Computed values

1. BaPd4Sn12 (Im-3): r2SCAN meta-GGA magnetization M 0.00 Bohr magnetons per atom
2. Na2GaBO4 (P-1): r2SCAN meta-GGA magnetization M 0.00 Bohr magnetons per atom
3. CoSnSi2 (P2/c): r2SCAN meta-GGA magnetization M 0.00 Bohr magnetons per atom
4. Ir2MnSi (I4/mmm): r2SCAN meta-GGA magnetization M 0.00 Bohr magnetons per atom